Relaxed structures from a DFT study of CH2CHCH adsorbed on Ni-terminated δ-Ni2Si(100) (axes b < a < c) precovered with 8.6 SiCl per nm²

They can include metastable forms and reference structures, such as a clean host or a free molecule. Learned potentials proposed many of the starting structures, and made any amorphous part.

A slab (C3Cl9H4Ni48Si33), relaxed in rev-vdW-DF2 with the first 32 atoms held:
97
Lattice="10.2355 0 0 -0.551 10.2207 0 0 0 25" pbc="T T F"
Ni 0.311 1.679 6
Ni 7.85 4.234 6
Ni 5.154 6.789 6
Ni 2.457 9.344 6
Ni 4.737 0.949 6.646
Ni 2.041 3.504 6.646
Ni 9.58 6.059 6.646
Ni 6.883 8.614 6.646
Si 9.008 0.055 6.872
Si 6.311 2.61 6.872
Si 3.615 5.165 6.872
Si 0.918 7.72 6.872
Si 2.542 1.332 7.232
Si -0.155 3.887 7.232
Si 7.384 6.443 7.232
Si 4.687 8.998 7.232
Ni 8.507 2.226 7.459
Ni 5.81 4.782 7.459
Ni 3.114 7.337 7.459
Ni 0.417 9.892 7.459
Ni 6.777 0.401 8.104
Ni 4.081 2.956 8.104
Ni 1.384 5.511 8.104
Ni 8.923 8.067 8.104
Ni 0.762 2.154 8.508
Ni 8.3 4.709 8.508
Ni 5.604 7.264 8.508
Ni 2.907 9.819 8.508
Ni 9.268 0.329 9.154
Ni 6.571 2.884 9.154
Ni 3.874 5.439 9.154
Ni 1.178 7.994 9.154
Si 9.838 6.313 9.243
Si 7.133 8.891 9.322
Si 4.997 1.224 9.374
Si 2.279 3.793 9.444
Si 8.786 2.515 9.724
Si 3.377 7.609 9.702
Si 0.699 10.169 9.667
Si 6.071 5.055 9.757
Ni 7.635 6.734 9.873
Ni 2.811 1.613 9.96
Ni 0.096 4.179 10.044
Ni 4.952 9.275 9.963
Ni 7.207 0.907 10.632
Ni 9.492 8.539 10.627
Ni 4.499 3.41 10.65
Ni 1.832 6.076 10.7
Ni 0.413 1.664 10.947
Ni 2.399 9.291 10.923
Ni 5.153 6.897 11.01
Ni 7.944 4.255 11.071
Ni 9.585 6.185 11.471
Si 9.091 0.086 11.622
Ni 4.736 0.898 11.688
Ni 6.979 8.611 11.651
Ni 1.874 3.59 11.794
Si 6.385 2.682 11.922
Si 3.603 5.213 11.856
Si 2.687 1.558 12.236
Ni 5.819 4.845 12.25
Si 7.416 6.407 12.156
Si 0.913 7.643 12.206
Si 4.862 8.992 12.255
Ni 8.638 2.23 12.437
Si 9.877 4.21 12.521
Ni 3.182 7.455 12.604
Ni 0.531 9.927 12.587
Ni 8.947 7.995 13.14
Ni 6.684 0.718 13.236
Si 2.682 9.564 13.193
Si 0.448 1.762 13.308
Ni 4.315 3.078 13.305
Ni 1.742 5.53 13.481
Si 7.123 9.072 13.976
C 0.034 4.72 14.275
Si 5.317 5.035 14.356
Si 8.459 1.252 14.494
Si 9.557 9.711 14.479
Si 3.487 6.527 14.601
Si 5.212 1.579 14.693
Si 2.884 3.975 14.744
H 8.168 6.266 14.674
C 9.079 6.865 14.791
C -0.024 5.961 14.922
H 0.27 3.912 14.964
Cl 3.182 10.115 15.245
Cl 1.444 2.138 15.284
H 8.97 7.465 15.696
Cl 6.352 8.318 15.759
H 0.539 6.056 15.862
Cl 6.547 4.807 16.006
Cl 8.581 2.076 16.385
Cl 0.036 9.417 16.411
Cl 3.127 7.29 16.5
Cl 5.454 1.769 16.762
Cl 3.039 4.086 16.854

A slab (C3Cl9H4Ni48Si33), relaxed in rev-vdW-DF2 with the first 32 atoms held:
97
Lattice="10.2355 0 0 -0.551 10.2207 0 0 0 25" pbc="T T F"
Ni 0.311 1.679 6
Ni 7.85 4.234 6
Ni 5.154 6.789 6
Ni 2.457 9.344 6
Ni 4.737 0.949 6.646
Ni 2.041 3.504 6.646
Ni 9.58 6.059 6.646
Ni 6.883 8.614 6.646
Si 9.008 0.055 6.872
Si 6.311 2.61 6.872
Si 3.615 5.165 6.872
Si 0.918 7.72 6.872
Si 2.542 1.332 7.232
Si -0.155 3.887 7.232
Si 7.384 6.443 7.232
Si 4.687 8.998 7.232
Ni 8.507 2.226 7.459
Ni 5.81 4.782 7.459
Ni 3.114 7.337 7.459
Ni 0.417 9.892 7.459
Ni 6.777 0.401 8.104
Ni 4.081 2.956 8.104
Ni 1.384 5.511 8.104
Ni 8.923 8.067 8.104
Ni 0.762 2.154 8.508
Ni 8.3 4.709 8.508
Ni 5.604 7.264 8.508
Ni 2.907 9.819 8.508
Ni 9.268 0.329 9.154
Ni 6.571 2.884 9.154
Ni 3.874 5.439 9.154
Ni 1.178 7.994 9.154
Si 4.971 1.204 9.243
Si 9.824 6.322 9.296
Si 2.313 3.768 9.412
Si 7.143 8.896 9.44
Si 8.751 2.514 9.735
Si 6.106 5.057 9.702
Si 3.366 7.647 9.713
Si 0.693 10.149 9.72
Ni 0.109 4.163 9.949
Ni 2.8 1.613 10.018
Ni 7.657 6.739 9.983
Ni 4.953 9.279 9.986
Ni 7.313 0.827 10.641
Ni 1.911 5.965 10.57
Ni 4.524 3.547 10.664
Ni 9.297 8.652 10.689
Ni 0.289 1.625 10.898
Ni 5.098 6.732 10.902
Ni 7.919 4.329 11.058
Ni 2.53 9.463 11.091
Ni 4.829 1.136 11.491
Ni 9.658 6.225 11.615
Ni 2.001 3.345 11.738
Si 1.038 7.838 11.677
Si 6.425 2.721 11.782
Ni 6.746 8.532 11.832
Si 3.581 5.076 12.086
Si -0.157 4.056 12.219
Si 8.315 10.185 12.2
Si 7.542 6.427 12.275
Si 4.597 9.246 12.293
Si 2.693 1.204 12.414
Ni 8.656 2.254 12.393
Ni 0.348 9.946 12.511
Ni 5.875 4.953 12.58
Ni 3.203 7.383 12.567
Ni 1.477 5.546 12.938
Ni 6.716 0.609 13.122
Si 0.503 1.914 13.249
Si 5.326 7.069 13.177
Ni 4.522 2.993 13.287
Ni 8.878 8.109 13.368
C 3.554 1.251 14.07
Si -0.263 6.281 14.06
H 4.025 0.295 14.335
Si 7.63 2.297 14.323
H 2.414 3.854 14.319
Si 2.078 7.088 14.502
Si 0.589 8.89 14.462
Si 6.152 4.019 14.552
C 3.31 3.594 14.878
C 3.73 2.26 15.034
Si 6.807 0.029 15.246
Si 7.747 8.444 15.247
Cl 0.639 2.38 15.281
Cl 5.744 7.253 15.342
H 3.592 4.321 15.637
Cl 9.068 5.198 15.603
H 4.347 2.023 15.906
Cl 8.109 1.505 16.424
Cl 0.653 9.661 16.396
Cl 2.67 6.646 16.455
Cl 5.911 4.347 16.609
Cl 4.762 10.052 16.698
Cl 8.165 7.996 17.244

A slab (C3Cl9H4Ni48Si33), relaxed in rev-vdW-DF2 with the first 32 atoms held:
97
Lattice="10.2355 0 0 -0.551 10.2207 0 0 0 25" pbc="T T F"
Ni 0.311 1.679 6
Ni 7.85 4.234 6
Ni 5.154 6.789 6
Ni 2.457 9.344 6
Ni 4.737 0.949 6.646
Ni 2.041 3.504 6.646
Ni 9.58 6.059 6.646
Ni 6.883 8.614 6.646
Si 9.008 0.055 6.872
Si 6.311 2.61 6.872
Si 3.615 5.165 6.872
Si 0.918 7.72 6.872
Si 2.542 1.332 7.232
Si -0.155 3.887 7.232
Si 7.384 6.443 7.232
Si 4.687 8.998 7.232
Ni 8.507 2.226 7.459
Ni 5.81 4.782 7.459
Ni 3.114 7.337 7.459
Ni 0.417 9.892 7.459
Ni 6.777 0.401 8.104
Ni 4.081 2.956 8.104
Ni 1.384 5.511 8.104
Ni 8.923 8.067 8.104
Ni 0.762 2.154 8.508
Ni 8.3 4.709 8.508
Ni 5.604 7.264 8.508
Ni 2.907 9.819 8.508
Ni 9.268 0.329 9.154
Ni 6.571 2.884 9.154
Ni 3.874 5.439 9.154
Ni 1.178 7.994 9.154
Si 2.277 3.767 9.195
Si 5.006 1.213 9.362
Si 9.848 6.318 9.41
Si 7.139 8.885 9.367
Si 6.071 5.079 9.648
Si 8.784 2.513 9.723
Si 3.362 7.612 9.73
Si 0.675 10.18 9.761
Ni 2.835 1.595 9.875
Ni 0.122 4.152 10.033
Ni 7.649 6.727 9.968
Ni 4.944 9.269 9.957
Ni 7.262 0.838 10.627
Ni 9.325 8.568 10.63
Ni 4.574 3.533 10.674
Ni 1.891 5.976 10.697
Ni 7.806 4.305 10.918
Ni 5.132 6.711 10.931
Ni 2.568 9.408 11.025
Ni 0.345 1.799 11.069
Ni 2.203 3.501 11.397
Si 6.41 2.664 11.642
Ni 9.573 5.903 11.701
Ni 6.828 8.621 11.691
Ni 4.737 1.103 11.752
Si 0.949 7.799 11.755
Si 9.062 0.13 11.946
Si 3.551 5.157 12.135
Si 2.494 1.371 12.173
Si 4.667 9.174 12.25
Si 7.54 6.594 12.251
Ni 0.447 9.958 12.29
Ni 8.591 2.373 12.489
Si 0.257 3.835 12.516
Ni 3.217 7.406 12.549
Ni 5.848 4.829 12.631
Ni 7.04 0.359 13.202
Si 5.293 6.958 13.209
Ni 3.829 3.023 13.313
Si 8.005 4.388 13.274
Ni 1.143 6.107 13.333
Ni 9.095 8.216 13.305
Si 5.148 1.248 14.045
C 1.02 4.314 14.177
Si 0.693 9.381 14.386
Si 7.57 2.104 14.503
Si 5.723 3.637 14.527
Si 2.276 7.65 14.55
Si 7.485 9.096 14.592
C 2.381 3.977 14.658
Si -0.28 6.861 14.838
H 1.986 1.894 14.853
C 2.716 2.68 15.027
H 0.323 4.169 15.016
H 2.946 4.788 15.133
Cl 5.912 7.464 15.215
Cl 8.395 5.249 15.322
Cl 4.568 0.239 15.779
H 3.391 2.514 15.864
Cl 0.955 0.185 16.171
Cl 8.421 2.22 16.384
Cl 3.065 7.189 16.421
Cl 5.347 4.273 16.471
Cl 7.613 9.335 16.679
Cl -0.127 7.066 16.919

A slab (Cl9Ni48Si33), relaxed in rev-vdW-DF2 with the first 32 atoms held:
90
Lattice="10.2355 0 0 -0.551 10.2207 0 0 0 25" pbc="T T F"
Ni 0.311 1.679 6
Ni 7.85 4.234 6
Ni 5.154 6.789 6
Ni 2.457 9.344 6
Ni 4.737 0.949 6.646
Ni 2.041 3.504 6.646
Ni 9.58 6.059 6.646
Ni 6.883 8.614 6.646
Si 9.008 0.055 6.872
Si 6.311 2.61 6.872
Si 3.615 5.165 6.872
Si 0.918 7.72 6.872
Si 2.542 1.332 7.232
Si -0.155 3.887 7.232
Si 7.384 6.443 7.232
Si 4.687 8.998 7.232
Ni 8.507 2.226 7.459
Ni 5.81 4.782 7.459
Ni 3.114 7.337 7.459
Ni 0.417 9.892 7.459
Ni 6.777 0.401 8.104
Ni 4.081 2.956 8.104
Ni 1.384 5.511 8.104
Ni 8.923 8.067 8.104
Ni 0.762 2.154 8.508
Ni 8.3 4.709 8.508
Ni 5.604 7.264 8.508
Ni 2.907 9.819 8.508
Ni 9.268 0.329 9.154
Ni 6.571 2.884 9.154
Ni 3.874 5.439 9.154
Ni 1.178 7.994 9.154
Si 4.982 1.215 9.345
Si 9.832 6.32 9.29
Si 2.295 3.778 9.357
Si 7.144 8.888 9.393
Si 8.765 2.513 9.719
Si 6.088 5.047 9.676
Si 3.386 7.611 9.708
Si 0.677 10.18 9.747
Ni 2.797 1.612 9.977
Ni 0.102 4.16 9.974
Ni 7.638 6.709 9.96
Ni 4.958 9.272 9.979
Ni 4.475 3.573 10.611
Ni 1.952 5.956 10.637
Ni 9.323 8.554 10.613
Ni 7.277 0.848 10.659
Ni 5.106 6.666 10.937
Ni 2.552 9.349 11
Ni 0.267 1.746 11.071
Ni 7.849 4.281 11.069
Ni 9.656 6.087 11.545
Si 6.284 2.651 11.629
Ni 2.024 3.531 11.645
Ni 4.715 0.974 11.654
Ni 6.829 8.52 11.716
Si 0.998 7.738 11.755
Si 9.029 0.063 11.992
Si 7.555 6.45 12.247
Si 2.46 1.371 12.292
Si -0.081 3.913 12.305
Si 3.502 5.098 12.276
Si 4.656 9.114 12.27
Ni 0.448 9.892 12.251
Ni 3.207 7.368 12.548
Ni 8.496 2.267 12.566
Ni 5.817 4.841 12.665
Ni 4.036 2.927 13.007
Ni 6.987 0.222 13.246
Ni 1.295 5.735 13.162
Si 5.316 6.97 13.209
Ni 9.041 8.114 13.253
Si 7.719 4.091 13.53
Si 5.041 1.176 14.029
Si 0.661 9.236 14.316
Si 2.22 7.413 14.521
Si 7.377 1.928 14.601
Si 5.48 3.552 14.567
Si -0.197 6.658 14.649
Si 7.51 8.996 14.634
Cl 5.944 7.383 15.25
Cl 8.504 5.008 15.322
Cl 4.32 0.257 15.748
Cl 0.938 0.36 15.863
Cl 3.072 7.043 16.367
Cl 5.132 4.196 16.491
Cl 8.023 2.076 16.553
Cl 7.749 9.205 16.701
Cl -0.116 6.976 16.752
